Q: What does ωB97M-V//ωB97X-D3(BJ) give for the gas-phase dissociation MnCpF⁺ → MnF + Cp⁺ (remark: not checked against measurements)?
A: The dissociation energy at 0 K is 3.46 eV.

Q: What does ωB97X-D3(BJ) give for gaseous LiI⁺ (doublet, cation of: lithium iodide)?
A: The zero-point energy correction is 0.021 eV and the ω_harm is 345 1/cm.

Q: What does r2SCAN on r2SCAN+rVV10 geometries give for a polar o-phase (Pca21) ZrO2 (111) film with 5 layers of metal ions and vacuum on both sides (polar axis c, with 3 H2O taken up on each face per 46 Å² cell) (remark: not checked against measurements; sensitive to the arrangement of H)?
A: The vacuum level step across the film (positive-polarization side minus negative-polarization side) is -1.73 eV.

Task: estimate the HSE06 on r2SCAN geometries result for a Ga atom (bonded to 5 O at 1.79 to 2.02 Å) in a-In–Ga–Zn–O with cation ratio In:Ga:Zn = 4:2:3 (defect-free, quenched sample 4) (remark: such values missed their lab check; a learned potential made the glass).
Answer: ⁷¹Ga C_Q -20.7 MHz

Task: estimate the r2SCAN result for an O atom (bonded to 2 In, 1 Ga and 1 Zn; 3.69 Å from the defect) at interstitial H (charge -1; as a hydroxyl; nearest metals Zn at 2.4 Å, Ga at 2.7 Å, In at 2.8 Å, In at 2.9 Å and Zn at 3.3 Å) in a-InGaZnO4 (remark: such values missed their lab check; a learned potential made the glass; metals trap two of the electrons, and in HSE06 such forms are almost never as stable as charge +1; includes a lasting rearrangement of the glass).
Answer: C_Q (e²qQ/h) of ¹⁷O -3.51 MHz and electric field gradient asymmetry parameter 0.21

Task: estimate the rev-vdW-DF2 result for RuCpEt(CO)2 adsorbed on Ru(0001), with a full layer of H in fcc hollows (coverage 0.99 per nm², intact) (remark: not checked against measurements).
Answer: E_slab+ads − E_slab − E_ads,free -0.60 eV

Q: What does rev-vdW-DF2 give for Ta substituting for one Ru atom at a depth of 1.3 Å in Al-terminated RuAl(100) (remark: this method missed its lab check on pure metals)?
A: The reaction energy ΔE for host + Ta(s) → Ta-substituted host + Ru(s) is 1.49 eV and the energy of segregation from the corresponding site 4.3 Å deep to this site (negative if favorable) is 1.02 eV.

Task: estimate the rev-vdW-DF2//r2SCAN+rVV10 result for the reaction SiMe3(NMe2) → SiMe3* + NMe2* (dissociative adsorption) on pristine wurtzite ZnO(10-10) (1.34 nm² cell) (remark: not checked against measurements; a structure isn't fully relaxed; charge probably enters the slab's conduction band, so it's sensitive to the k-mesh and method).
Answer: E_rxn (product vs. separated reactants) -1.19 eV